Computed values

With TASK, we obtain for zinc substituting for hafnium near the interface of amorphous HfO2 on amorphous InGa3Zn2O8 (at a depth of 2.5 Å in amorphous HfO2 from interface 2, 6-fold coordinated by O) (remark: one site in one model; includes a wider rearrangement of the stack; involves a charge at which the stack's own anions bond to each other; the same calculation in HSE06 missed its lab check) a U_eff (q = +2) of 0.62 eV.
With HSE06 (relaxed in HSE06), we obtain for V_O defect in amorphous InGaZnO4 generated with a cooling rate of 270 K/ps (remark: a learned potential made the glass; not checked against measurements) a SD over sites of the lowest one-hop vacancy diffusion barrier, charge state +2 of 0.27 eV.
Calculations on SiMe3(NHSiMe3) adsorbed on α-cristobalite SiO2(101) with 4.9 F per nm² (coverage 0.61 per nm², intact) with r²SCAN+rVV10 yield an E_def,surf of 0.01 eV, an energy cost of distorting the adsorbate from its free geometry to its adsorbed geometry of 0.01 eV, an E_int between the deformed adsorbate and surface of -0.62 eV and an adsorption energy contribution from nonlocal vdW correlation of -0.42 eV.
With RPBE on r²SCAN geometries, we obtain for Zn dissolved in ruthenium monosilicide (RuSi) in Pm-3m (chemical-potential range limited by precipitation of the pure elements or by vacancies forming spontaneously, without other compounds as competing phases) (remark: not checked against measurements) a Q_int (equilibrium, Ru-rich, from the most stable site) of 7.12 eV and a Q_int (equilibrium, Si-rich, from the most stable site) of 6.65 eV.
With rev-vdW-DF2, we obtain for an ordered monolayer of the carboxylic acid C13H26O2 (R-COOH → RCOO* + ½ H2, R = dodecyl) on bare WC(0001), ending in W (Γ = 4.55 molecules nm⁻², 1/cell) (remark: not checked against measurements) a Φ_bare of 5.15 eV.
With DD-PBE0 on HSE06 geometries, we obtain for the point defect Pt(Si) in 4H-carborundum in P63mc (4H polytype, charge +1, spin 1/2, on the hexagonal site of Si, about Cs symmetry, nucleus: Pt with 4 C at 2.01 to 2.07 Å, part of the defect and with the most spin) (remark: transition-metal guests' couplings missed their lab check; much of the isotropic part may be the PAW potential's error; the orbital term is left out, and may be large) an A_iso(¹⁹⁵Pt) of -529 MHz.
With HSE06 on r²SCAN+rVV10 geometries, we obtain for layered hexagonal (held flat) AlN with Mg on 8.33% of the cation sites and Zr on 8.33% of the cation sites (clamped to the wurtzite phase's (0001) plane at 0% biaxial strain, one quasi-random Al40Mg4Zr4N48 cell) (remark: not checked against measurements) a valence-band maximum (VBM) position vs. that of the WZ film, with energies lined up at the anions of 1.17 eV and a lowest unoccupied eigenvalue with the wurtzite film's set to zero (anion alignment) of 0.17 eV.
Calculations on the point defect Ir(Ba) in tetragonal perovskite barium titanium oxide with r²SCAN with HSE06 band edges (remark: the perfect host is probably unstable at 0 K; spin-orbit coupling matters here, and is left out; less sure for a partly filled d or f shell; a charge may not be stable; the host's gap is unsure) yield a charge-state transition level (+1/0) referenced to the VBM of 2.32 eV, a charge-state transition level (+1/0) under the CBM of 0.99 eV, a charge-state transition level (0/-1) referenced to the VBM of 2.50 eV and a charge-state transition level (0/-1) under the CBM of 0.81 eV.
With r²SCAN molecular dynamics, we obtain for the recoil ejection of Ge from the surface of (100) face of Si0.5Ge0.5 with a dimer reconstruction of 2×1 periodicity and one chemisorbed hydrogen per dimer atom (Ge kicked along the outward surface normal with 11.21 eV, bonded by 3 Ge-Ge and 1 Ge-Si bonds, 2.66 Å beneath the topmost atom, 1.22 nm² supercell, T = 0 K, single trajectory) a Ge rise (t = 87.49 fs) of 3.56 angstrom, a Ge rise (t = 102.89 fs) of 4.00 angstrom, a Ge rise (t = 124.89 fs) of 4.55 angstrom, a Ge rise (t = 149.09 fs) of 5.04 angstrom, a Ge rise (t = 177.69 fs) of 5.50 angstrom and a Ge rise (t = 217.29 fs) of 6.02 angstrom.
With DFT-r2SCAN, we obtain for a Zn atom (bonded to 4 O; 3.47 Å from the defect) at an O vacancy (charge 0; the missing O was bonded to 2 Ga and 1 Zn; nearest metals Zn at 1.5 Å, Ga at 1.6 Å, Ga at 2.5 Å, Zn at 3.0 Å and Ga at 3.3 Å) in amorphous ternary oxide containing gallium and zinc in a mole ratio of 1 to 1 (remark: not checked against measurements; a learned potential made the glass; with the core hole its sign may differ) an initial-state contribution to the Zn 1s binding energy shift from the average over Zn atoms in the defect-free film of -0.08 eV and an initial-state Zn 1s core-level binding energy shift relative to the same atom in the defect-free structure of 0.16 eV.
With HSE06 ΔSCF on r²SCAN geometries, we obtain for the (Sc(Hf)–Ta(Hf)) defect complex in ordered Hf0.5Zr0.5O2 in Pc (polar orthorhombic phase, Hf and Zr in alternate (001) planes, charge 0, atom: Sc with 7 O at 2.06 to 2.42 Å, part of the defect) (remark: such values missed their lab check, which had only other elements) a ΔEB(Sc 2p) relative to Sc_Hf (q = -1) of 0.16 eV.
With HSE06 on r²SCAN geometries, we obtain for an O atom (bonded to 1 In and 2 Ga at 1.83 to 2.25 Å) in amorphous In-Ga-Zn oxide (In:Ga:Zn = 1:3:6) (defect-free, quenched sample 5) (remark: such values missed their lab check; a learned potential made the glass) a ¹⁷O quadrupolar coupling constant C_Q of 5.06 MHz.